DFT results

GGA-PBE predicts that Al substituting for Si (next to 3 Co, 1 Ni and 6 Si) in CoNi2Si6 (P-3m1) (1 in 24) (remark: doubtful: it includes the strain energy of another functional's geometry) has a substitution energy of -0.31 eV.

SevenNet-l3i5 (machine-learned potential) predicts that a 2D slab of ordered BiSbSe₀.₅S₀.₅Te₂ has a ΔE_mix vs. isostructural 2D BiSbSeTe₂ and 2D BiSbSTe₂ of -0.104 meV/atom.

GGA-PBEsol predicts that the (010) surface plane of monoclinic Sc₂GeHfO₇ (Cm, monoclinic) (13.2 Å thick layer) has an IP of 6.78 eV.

MACE-MPA-0 (machine-learned potential) predicts that monoclinic palladium nickel iridium silicide Pd₂Ni₃Ir₃Si₈ (Cm, monoclinic) has a formation energy from the elements of -0.59 eV/atom.

GGA-PBEsol gives S substituting for N (site 6 of 6) in InGa2Al3N6 (P3m1) (1 in 18) a lattice parameter a of 3.229 Å, a cell length c of 16.04 Å, a mean dopant–neighbour distance over the 3 closest atoms of 2.291 Å and a relative change in mean atomic volume of 4.437 %.

GGA-PBEsol predicts that a Zn-for-Al substitution in Ti₂AlN MAX phase (x_Zn = 25%) has a lattice parameter a of 2.968 Å, a cell length c of 13.45 Å, a mean dopant–neighbour distance over the 12 closest atoms of 2.874 Å and a relative change in mean atomic volume of -0.294 %.

GGA-PBEsol gives the (100) surface of ScVB2 (Pmn21) (7.6 Å film) a DOS near EF (about ±0.2 eV) of 0.453 states/eV per atom.

PW91 gives rhombohedral ordered Mg₃As₁.₅P₀.₅ (R3̄m, rhombohedral) (remark: doubtful: the cell and its end members may not have kept one structure) a mixing energy relative to Mg₃P₂ and Mg₃As₂ in the Pn3̄m structure of 1.178 meV/atom.